{"compound": "S6SnZr2", "space_group": "P-3m1", "system": "(0001) plane strained biaxially by -1.2%", "method": "r2SCAN+D3(BJ)", "atomic volume [Å^3/atom]": 22.3}
{"compound": "Fe3Ni", "space_group": "P2/m", "method": "rev-vdW-DF2", "computed electronic band gap [eV]": 0.00}